DFT results

Q: What does PBEsol give for AlAs (aluminium arsenide) (space group F4̄3m, #216) (constant hydrostatic P = 8 GPa, tension ∥ [100], other σ_ij relaxed, σ and ε referenced to the state under P alone)?
A: The true axial stress σ_t under 1% tensile strain is 0.71 GPa, the true axial stress σ_t under 2.5% tensile strain is 1.88 GPa, the true axial stress σ_t under 5% tensile strain is 4.02 GPa, the true axial stress σ_t under 7.5% tensile strain is 6.44 GPa, the true axial stress σ_t under 10% tensile strain is 9.05 GPa and the true axial stress σ_t under 12.5% tensile strain is 11.9 GPa.

Q: What does PBEsol give for BP (boron monophosphide) (space group F4̄3m, #216) (tensile loading in the [111] direction, uniaxial stress state)?
A: The true axial stress σ_t under 1% tensile strain is 4.03 GPa, the true axial stress σ_t under 2.5% tensile strain is 9.74 GPa, the true axial stress σ_t under 5% tensile strain is 18.3 GPa, the true axial stress σ_t under 7.5% tensile strain is 25.5 GPa, the true axial stress σ_t under 10% tensile strain is 31.2 GPa and the true axial stress σ_t under 12.5% tensile strain is 35.3 GPa.

Q: What does RPBE give for an ordered alloy formed by replacing 1 out of every 8 In atoms with Si in InP (indium monophosphide) (space group F4̄3m, #216) (In₇SiP₈ (F4̄3m), uncharged cell, stretched in the [111] direction with all other strains free to relax)?
A: The true axial stress σ_t under 15% tensile strain is 8.64 GPa, the true axial stress σ_t under 16.2% tensile strain is 8.69 GPa, the true axial stress σ_t under 17.5% tensile strain is 8.64 GPa and the true axial stress σ_t under 20% tensile strain is 1.76 GPa.

Task: estimate the PBEsol result for FeAl (iron monoaluminide) (space group Pm3̄m, #221) (tensile loading in the [100] direction, uniaxial stress state) (remark: past the first instability in r2SCAN).
Answer: true axial stress σ_t under 17.5% tensile strain 16.2 GPa

Task: estimate the r²SCAN result for VN (space group Fm-3m) (in tension along [111], other stresses relaxed) (remark: in r2SCAN the structure is unstable, or nearly so, even before it's strained).
Answer: true axial stress σ_t under 1% tensile strain 3.84 GPa, true axial stress σ_t under 2.5% tensile strain 9.26 GPa, true axial stress σ_t under 5% tensile strain 17.4 GPa, true axial stress σ_t under 7.5% tensile strain 24.3 GPa, true axial stress σ_t under 10% tensile strain 30.2 GPa and true axial stress σ_t under 12.5% tensile strain 36.5 GPa

Q: What does r²SCAN give for Ti₅Si₃ (pentatitanium trisilicide) (space group P6₃/mcm, #193) (structure type Mn₅Si₃, tensile axis ∥ [101̄0], other σ_ij = 0)?
A: The true axial stress σ_t under 1% tensile strain is 2.45 GPa, the true axial stress σ_t under 2.5% tensile strain is 5.98 GPa, the true axial stress σ_t under 5% tensile strain is 11.4 GPa, the true axial stress σ_t under 7.5% tensile strain is 16.1 GPa, the true axial stress σ_t under 10% tensile strain is 20.1 GPa and the true axial stress σ_t under 12.5% tensile strain is 23.3 GPa.

Task: estimate the RPBE result for RuO₂ (ruthenia) (space group P4₂/mnm, #136) (rutile type, tensile loading in the [110] direction, transverse and shear stresses relaxed) (remark: past the peak, where the crystal may have given way; past the first instability in r2SCAN).
Answer: true axial stress σ_t under 9.1% tensile strain 18.1 GPa

Task: estimate the PBEsol result for RhAl (rhodium aluminide) (space group Pm3̄m, #221) (tensile loading in the [100] direction, uniaxial stress state) (remark: past the first instability in r2SCAN).
Answer: true axial stress σ_t under 42.5% tensile strain 39.8 GPa, true axial stress σ_t under 45% tensile strain 41.3 GPa, true axial stress σ_t under 47.5% tensile strain 42.5 GPa, true axial stress σ_t under 50% tensile strain 43.3 GPa, true axial stress σ_t under 52.5% tensile strain 43.7 GPa and true axial stress σ_t under 55% tensile strain 43.9 GPa